First-principles data

orthorhombic LaNb2O6Cl [Pnma, orthorhombic] by DFT-r2SCAN → average Bader charge of La 2.25 e, average Bader charge of Nb 2.88 e, average Bader charge of O -1.21 e, average Bader charge of Cl -0.73 e
monoclinic Tl3CeU2Te6 [C2/m, monoclinic] by r2SCAN+rVV10 → volume per atom 36.1 Å3/atom
hexagonal Ba3Sr3As2P4 [P-62m, hexagonal] by r2SCAN+rVV10 → energy above the convex hull 81 meV atom⁻¹, E_coh 3.94 eV/atom, ρ 4.13 g/cm³
triclinic C12H11Br2NO2 [P-1, triclinic] by r2SCAN+rVV10 → energy above the convex hull 248 meV atom⁻¹, E_coh 4.87 eV/atom, ρ 2.05 g/cm³
orthorhombic Ir11Zn6B6 [Pmmm, orthorhombic] by DFT-r2SCAN → density of states at the Fermi energy including spin-orbit interaction 0.18 per eV per atom, SOC-corrected cohesive energy 5.34 eV/atom
CoAsTe [P21/c] by DFT-r2SCAN → calculated energy gap 0.00 eV
trigonal SrMg2CrH8 [P-3m1, trigonal] by DFT-r2SCAN → R(450 nm) 15 %, R(550 nm) 14 %, R(633 nm) 10 %, R(650 nm) 10 %
tetragonal ThRu4B4 [I4_1/acd, tetragonal], ruthenium-99 Mössbauer spectra by DFT-r2SCAN → Ru isomer shift δ (vs. Ru metal) -0.24 mm/s, ruthenium nuclear quadrupole coupling e²Qq 0.39 mm/s, ruthenium electric field gradient (V_zz) 5.08 ×10²¹ V/m², EFG asymmetry (Ru) 0.80
orthorhombic Y3Pd4Ge4 [Immm, orthorhombic] by DFT-r2SCAN → Y 4d projected DOS at the Fermi level (states/eV per Y atom) 0.70, Pd 4d projected DOS at the Fermi level (states/eV per Pd atom) 0.34, Ge 4s projected DOS at the Fermi level (states/eV per Ge atom) 0.033, Ge 4p projected DOS at the Fermi level (states/eV per Ge atom) 0.48
Mn(N2H4)(SO4) [Pccn] by DFT-r2SCAN → splitting between the top valence band and the next same-spin band 0.00 eV
Hf2NiIr3Si4 [P-4m2] by DFT-r2SCAN → B_0 215 GPa
In3O3N [Ima2] by DFT-r2SCAN → imaginary dielectric function ε_2 (interband only) at 0.5 eV 1.1, imaginary dielectric function ε_2 (interband only) at 0.75 eV 0.76, imaginary dielectric function ε_2 (interband only) at 1 eV 0.74, imaginary dielectric function ε_2 (interband only) at 1.25 eV 0.69, imaginary dielectric function ε_2 (interband only) at 1.5 eV 0.77, imaginary dielectric function ε_2 (interband only) at 2 eV 0.90